According to r2SCAN+D3(BJ), HfTiS3Se [Pm] has a density of 5.202 g/cm³, a mean distance to the nearest neighbour of 2.474 Å, a lattice constant a of 5.878 Å, a lattice constant b of 3.550 Å, a lattice constant c of 6.144 Å and a β of the conventional cell of 90.02 °.

According to vdW-DF2, C16H4Br4N4 [P-1, No. 2] (+1.2% biaxial strain parallel to (100)) has an electron effective mass of 3.37 electron masses.

According to DD-r2SCANH, BaCaAsBr [R-3m] has a calculated band gap of 3.4 eV.

According to HSE06+D3, C7H8S [P2_1, No. 4] has a volume of 11 Å³ per atom.

According to DFT (LDA), Hf4C2AsSe [P-6m2, No. 187] (-2.25% equibiaxial strain in (0001), other strain components zero) has a density of states within about 0.2 eV of the Fermi level of 0.303 states/eV per atom.

At the DFT-r2SCAN level, CaGaNO [Pca21] shows a volume of 14 Å³ per atom.

According to DFT-HSE06, TiAlMo5 [Fmm2, No. 42] has a volume of 15 Å³ per atom.

At the DFT-PBEsol level, InAl4BAs6 [Cm, No. 8] (in the InAl4BP6 lattice) shows an onset of strong absorption (10 per μm) of 2.663 eV, a reflectance at 589 nm of 34.08 %, a refractive index at 589 nm of 3.794, an extinction coefficient at 589 nm of 0.198, a refractive index at 193 nm of 1.272 and an extinction coefficient at 193 nm of 2.846.

At the DFT-HSE06 level, YIn3C3 [P6_3/mmc, No. 194] shows an electron effective mass of 0.12 electron masses.

At the PBEsol+DMFT level, VTe [Cmcm, No. 63] (-2% biaxial strain parallel to (001)) shows a largest lasting moment of a d shell in the paramagnet of 2.781 μB and a largest instantaneous moment of a d shell of 3.022 μB.

According to PET-MAD-S 1.6 (machine-learned potential), Sn2Hg2S3Te [R3m] has a lowest optical phonon at the zone centre (negative if imaginary) of -28.51 cm⁻¹.

According to DFT-r2SCAN, TiMoIr2Co4 [Cmmm, No. 65] has a density of states within about 0.2 eV of the Fermi level of 0.589 states/eV per atom.